| compound | space group | method | remark | result |
|---|---|---|---|---|
| Hg3S2Se | P31m | PET-OMat-S (machine-learned potential) | - | shear modulus (Hill average) 15.10 GPa; Young's modulus (Hill average) 40.79 GPa; elastic constant C11 65.69 GPa; elastic constant C12 37.77 GPa; elastic constant C13 31.08 GPa; elastic constant C33 78.33 GPa |
| Ba2ZrTiS6 | Fm-3m | DFT-PBEsol | - | shear modulus (Hill average) 40.05 GPa; Young's modulus (Hill average) 102.9 GPa; elastic constant C11 146.2 GPa; elastic constant C12 46.38 GPa; elastic constant C44 34.55 GPa; Poisson's ratio (Hill average) 0.285 |
| Cs2KOI | P4/mmm | DFT-PBEsol | - | shear modulus (Hill average) 10.49 GPa; Young's modulus (Hill average) 26.37 GPa; highest zone-centre vibration of the computed cell 196.6 cm⁻¹; Poisson's ratio (Hill average) 0.257; longitudinal speed of sound in a polycrystal 2.793 km/s; transverse speed of sound in a polycrystal 1.598 km/s |
| BaSrGe | F-43m | DFT-PBEsol | - | shear modulus (Hill average) 11.44 GPa; Young's modulus (Hill average) 29.80 GPa; elastic constant C11 51.50 GPa; elastic constant C12 12.04 GPa; elastic constant C44 7.81 GPa; Poisson's ratio (Hill average) 0.303 |
| magnesium cobalt boride (MgCo2B2) | I4/mmm | MACE-MPA-0 (machine-learned potential) | - | shear modulus (Hill average) 100.3 GPa; Young's modulus (Hill average) 250.3 GPa; elastic constant C11 285.2 GPa; elastic constant C12 126.9 GPa; elastic constant C13 107.4 GPa; elastic constant C33 243.8 GPa |
| tin cadmium selenide (SnCd4Se5) | I-4 | PET-OMAD-S (machine-learned potential) | - | shear modulus (Hill average) 5.05 GPa; Young's modulus (Hill average) 14.65 GPa; elastic constant C11 53.10 GPa; elastic constant C12 43.95 GPa; elastic constant C13 44.92 GPa; elastic constant C33 58.20 GPa |
| Nb2CSi | Pmn21 | PET-OMat-S (machine-learned potential) | - | shear modulus (Hill average) 96.32 GPa; Young's modulus (Hill average) 242.0 GPa; Poisson's ratio (Hill average) 0.256; longitudinal speed of sound in a polycrystal 6.700 km/s; transverse speed of sound in a polycrystal 3.836 km/s; elastic Debye temperature 522.4 K |
| CoAl4 | R-3m | EAM (force field) | - | shear modulus (Hill average) 35.10 GPa; Young's modulus (Hill average) 91.72 GPa; elastic constant C11 152.6 GPa; elastic constant C12 68.32 GPa; elastic constant C13 51.88 GPa; elastic constant C33 91.99 GPa |
| calcium tin arsenide (CaSn2As) | P4/mmm | MACE-MPA-0 (machine-learned potential) | - | shear modulus (Hill average) 13.16 GPa; Young's modulus (Hill average) 35.99 GPa; elastic constant C11 70.32 GPa; elastic constant C12 41.82 GPa; elastic constant C13 33.91 GPa; elastic constant C33 54.60 GPa |
| CaAuHg3 intermetallic | I4mm | PET-OMat-S (machine-learned potential) | - | shear modulus (Hill average) 6.45 GPa; Young's modulus (Hill average) 18.27 GPa; elastic constant C11 37.86 GPa; elastic constant C12 36.74 GPa; elastic constant C13 30.29 GPa; elastic constant C33 62.16 GPa |
| potassium sodium mercury telluride (KNaHgTe2) | I-4m2 | DFT (LDA) | - | shear modulus (Hill average) 6.68 GPa; Young's modulus (Hill average) 18.37 GPa; elastic constant C11 45.13 GPa; elastic constant C12 12.53 GPa; elastic constant C13 15.15 GPa; elastic constant C33 43.03 GPa |
| niobium tungsten titanium silicide (Nb2WTiSi4) | Pmm2 | MACE-MPA-0 (machine-learned potential) | doubtful: it relaxed to a cell whose proportions differ from the given one's by over 8% | shear modulus (Hill average) 50.80 GPa; Young's modulus (Hill average) 135.1 GPa; Poisson's ratio (Hill average) 0.330; longitudinal speed of sound in a polycrystal 5.299 km/s; transverse speed of sound in a polycrystal 2.671 km/s; elastic Debye temperature 358.0 K |
| CdZn3S2Se2 | P3m1 | PET-OMAD-S (machine-learned potential) | - | shear modulus (Hill average) 25.08 GPa; Young's modulus (Hill average) 66.57 GPa; elastic constant C11 97.92 GPa; elastic constant C12 48.85 GPa; elastic constant C13 41.25 GPa; elastic constant C33 119.7 GPa |
| Cd3SnS3Se | R3m | DFT-r2SCAN | - | shear modulus (Hill average) 31.98 GPa; Young's modulus (Hill average) 83.69 GPa; elastic constant C11 115.4 GPa; elastic constant C12 52.32 GPa; elastic constant C13 52.81 GPa; elastic constant C33 108.8 GPa |
| PBiO5 | C2/c | PET-OMat-S (machine-learned potential) | - | shear modulus (Hill average) 34.21 GPa; Young's modulus (Hill average) 85.71 GPa; Poisson's ratio (Hill average) 0.253; longitudinal speed of sound in a polycrystal 4.445 km/s; transverse speed of sound in a polycrystal 2.557 km/s; elastic Debye temperature 346.7 K |
| Cd2ZnS2Te | P3m1 | BEEF-vdW | - | shear modulus (Hill average) 15.72 GPa; Young's modulus (Hill average) 42.13 GPa; elastic constant C11 64.44 GPa; elastic constant C12 31.59 GPa; elastic constant C13 30.18 GPa; elastic constant C33 83.55 GPa |
| MnAl5 intermetallic | P-62m | PET-OMat-S (machine-learned potential) | - | shear modulus (Hill average) 63.66 GPa; Young's modulus (Hill average) 159.2 GPa; elastic constant C11 198.7 GPa; elastic constant C12 59.39 GPa; elastic constant C13 60.81 GPa; elastic constant C33 195.1 GPa |
| Ba2La2O2SeS2 | C2/m | DFT-PBEsol | - | shear modulus (Hill average) 20.27 GPa; Young's modulus (Hill average) 51.89 GPa; highest zone-centre vibration of the computed cell 516.6 cm⁻¹; energy of mixing from Ba2La2O2S3 and Ba2La2O2Se3 in the C2/m structure 18.41 meV/atom; Poisson's ratio (Hill average) 0.280; longitudinal speed of sound in a polycrystal 3.578 km/s |
| YMgPd6 intermetallic | P4/mmm | PET-MAD-S 1.6 (machine-learned potential) | - | shear modulus (Hill average) 46.34 GPa; Young's modulus (Hill average) 123.7 GPa; elastic constant C11 165.9 GPa; elastic constant C12 102.8 GPa; elastic constant C13 107.0 GPa; elastic constant C33 158.0 GPa |
| In3Al2N2Sb3 | R3m | MACE-MPA-0 (machine-learned potential) | - | shear modulus (Hill average) 15.94 GPa; Young's modulus (Hill average) 43.69 GPa; elastic constant C11 72.57 GPa; elastic constant C12 42.82 GPa; elastic constant C13 45.68 GPa; elastic constant C33 100.2 GPa |
| In3AlSb3As | Pmm2 | PET-OMat-S (machine-learned potential) | - | shear modulus (Hill average) 22.31 GPa; Young's modulus (Hill average) 56.97 GPa; Poisson's ratio (Hill average) 0.277; Vickers hardness (empirical estimate) 3.369 GPa; longitudinal speed of sound in a polycrystal 3.760 km/s; transverse speed of sound in a polycrystal 2.089 km/s |
| rubidium potassium scandium chloride (RbK2ScCl6) | R-3 | DFT-PBEsol | - | shear modulus (Hill average) 6.53 GPa; Young's modulus (Hill average) 17.30 GPa; elastic constant C11 29.48 GPa; elastic constant C12 14.99 GPa; elastic constant C13 10.36 GPa; elastic constant C33 21.18 GPa |
| magnesium mercury telluride (MgHg3Te4) | P-43m | DFT-PBEsol | - | shear modulus (Hill average) 12.68 GPa; Young's modulus (Hill average) 34.42 GPa; highest zone-centre vibration of the computed cell 241.0 cm⁻¹; energy of mixing from HgTe and MgTe in the F-43m structure 12.39 meV/atom; Poisson's ratio (Hill average) 0.357; longitudinal speed of sound in a polycrystal 2.887 km/s |
| Ta2HfW3 intermetallic | Cmmm | MACE-MPA-0 (machine-learned potential) | - | shear modulus (Hill average) 76.00 GPa; Young's modulus (Hill average) 207.7 GPa; Poisson's ratio (Hill average) 0.366; longitudinal speed of sound in a polycrystal 4.562 km/s; transverse speed of sound in a polycrystal 2.096 km/s; elastic Debye temperature 271.0 K |